Computed values

## Y2AgZnAs2O2 (P-4m2)
DFT (r2SCAN) results
vibrational Helmholtz energy A_vib at 50 K: 38 meV atom⁻¹
vibrational Helmholtz energy A_vib at 100 K: 34 meV atom⁻¹
vibrational Helmholtz energy A_vib at 200 K: 15 meV atom⁻¹
vibrational Helmholtz energy A_vib at 298 K: -14 meV atom⁻¹
vibrational Helmholtz energy A_vib at 600 K: -144 meV atom⁻¹
vibrational Helmholtz energy A_vib at 1000 K: -375 meV atom⁻¹

## CaGa2O4 (P21/c)
DFT (r2SCAN) results
vibrational Helmholtz energy A_vib at 50 K: 67 meV atom⁻¹
vibrational Helmholtz energy A_vib at 100 K: 65 meV atom⁻¹
vibrational Helmholtz energy A_vib at 200 K: 55 meV atom⁻¹
vibrational Helmholtz energy A_vib at 298 K: 38 meV atom⁻¹
vibrational Helmholtz energy A_vib at 600 K: -51 meV atom⁻¹
vibrational Helmholtz energy A_vib at 1000 K: -224 meV atom⁻¹